Formula & Space group & Functional & Remark & Result \\
\hline
Cu3GeO2(PO4)2 & P21/m & DFT-HSE06 & - & high-frequency dielectric constant 3.22; refractive index 1.80; Δn 0.079; reflectivity below the band gap 0.081; high-frequency polarizability α$_∞$ 18.3 Å³ per formula unit \\
NaNd2RuO6 & P21/c & r2SCAN and HSE06 & - & high-frequency dielectric constant 4.69; ionic permittivity 12.7; refractive index 2.17; Δn 0.067; reflectivity below the band gap 0.136; high-frequency polarizability α$_∞$ 17.0 Å³ per formula unit \\
F$_6$NbSn & C2/m & DFT-HSE06 & - & high-frequency dielectric constant 2.48; refractive index 1.58; Δn 0.031; reflectivity below the band gap 0.050; high-frequency polarizability α$_∞$ 12.0 Å³ per formula unit \\
SrAu2(SO4)4 & C2/c & DFT-HSE06 & - & high-frequency dielectric constant 2.77; refractive index 1.66; Δn 0.348; reflectivity below the band gap 0.062; high-frequency polarizability α$_∞$ 32.6 Å³ per formula unit \\
Mg$_3$N$_6$Ti$_2$Zr & C2/m & DFT-r2SCAN & has imaginary modes & high-frequency dielectric constant 9.24; refractive index 3.04; Δn 0.640; reflectivity below the band gap 0.255; high-frequency polarizability α$_∞$ 21.7 Å³ per formula unit; highest polar longitudinal optical phonon frequency 698 cm-1 \\
BaSrCaSeO6 & F-43m & DFT-r2SCAN & - & high-frequency dielectric constant 3.73; ionic permittivity 14.9; refractive index 1.93; Δn 0.000; reflectivity below the band gap 0.101; high-frequency polarizability α$_∞$ 15.2 Å³ per formula unit \\
AuInTi & F$\bar{4}$3m & DFT-HSE06 & - & high-frequency dielectric constant 22.6; refractive index 4.76; Δn 0.000; reflectivity below the band gap 0.426; high-frequency polarizability α$_∞$ 13.0 Å³ per formula unit \\
CrF$_6$In$_3$ & R$\bar{3}$ & DFT-HSE06 & - & high-frequency dielectric constant 5.11; refractive index 2.26; Δn 0.276; reflectivity below the band gap 0.149; high-frequency polarizability α$_∞$ 22.7 Å³ per formula unit \\
MgO$_6$Pb$_2$Te & Fm$\bar{3}$m & DFT-HSE06 & - & high-frequency dielectric constant 4.88; refractive index 2.21; Δn 0.000; reflectivity below the band gap 0.142; high-frequency polarizability α$_∞$ 17.1 Å³ per formula unit \\
Ce1 H7 Mg2 & P4$_1$2$_1$2, No. 92 & r2SCAN and PBEsol+U & - & high-frequency dielectric constant 6.71; refractive index 2.59; Δn 0.040; reflectivity below the band gap 0.196; high-frequency polarizability α$_∞$ 14.6 Å³ per formula unit \\
Na$_2$S$_6$Sn$_2$Zn & Fdd2 & DFT-HSE06 & - & high-frequency dielectric constant 4.39; refractive index 2.10; Δn 0.112; reflectivity below the band gap 0.125; high-frequency polarizability α$_∞$ 35.0 Å³ per formula unit \\
Hf$_3$O$_8$Si & P$\bar{4}$3m & DFT-r2SCAN & - & high-frequency dielectric constant 4.41; ionic permittivity 13.9; refractive index 2.10; Δn 0.000; reflectivity below the band gap 0.126; high-frequency polarizability α$_∞$ 15.9 Å³ per formula unit \\